Computed values

Task: estimate the DFT-PBEsol result for the (11-20) surface of MgZn3O4 [P3m1] (6.5 Å film).
Answer: average nearest-neighbor distance 1.904 angstrom, geometric slab thickness excluding atomic radii 4.950 angstrom and shortest interatomic distance 1.855 angstrom

Q: What does DFT-PBEsol give for the (110) surface of anatase TiO2 [I41/amd] (6.7 Å film)?
A: The electron affinity (EA) is 4.35 eV.
When TiO2 (anatase, I41/amd) is measured, the electron affinity is 4.2 eV.

Task: estimate the rev-vdW-DF2 result for ZrTi3N4 [Pm-3m].
Answer: density of states within about 0.4 eV of the Fermi energy 0.434 states/eV per atom

Task: estimate the DFT-PBE result for a neutral Si-on-C antisite (site 2 of 2) in GeSiC2 [R3m] (28-atom cell, from the pure elements).
Answer: defect formation enthalpy ΔHf 1.17 eV

Task: estimate the WC result for a neutral Te-on-Se antisite (site 1 of 2) in a sheet of Ga6Se3Te2S (36-atom cell) (remark: doubtful).
Answer: electron affinity (EA) 3.52 eV

Task: estimate the optB88-vdW result for a neutral V_{Te} center (site 1 of 3) in a sheet of Bi2Sb2S3Te3 (20 atoms per supercell, pure elements as reference) (remark: doubtful: it includes the strain energy of another functional's geometry).
Answer: defect formation enthalpy ΔHf 1.58 eV

Q: What does DFT-PBEsol give for Rb3TaO8 [I-42m, tetragonal]?
A: The E_form is -1.52 eV atom⁻¹.

Q: What does MACE-MPA-0 (machine-learned potential) give for HfZr4N5 [R-3m, rhombohedral]?
A: The E_form is -1.76 eV atom⁻¹.

Task: estimate the RPBE+D3 result for In3AlN4 [P3m1, trigonal].
Answer: theoretical maximum gap around the Fermi energy 0.314 eV and theoretical ε(lowest unoccupied) − ε(highest occupied) 0.314 eV

Task: estimate the DFT-PBE result for a 2D slab of Mo3S4Te2 [Cm, monoclinic] (1 layer thick) (remark: doubtful).
Answer: electron affinity (EA) 3.33 eV

Task: estimate the PBE+D3 result for a 2D slab of BiSbTe3 [P2/m, monoclinic] (1 layer thick).
Answer: theoretical energy gap 0.84 eV

Q: What does SevenNet-l3i5 (machine-learned potential) give for K6SO5 [P31m]?
A: The max. Γ phonon freq. (computed cell) is 818.8 cm-1.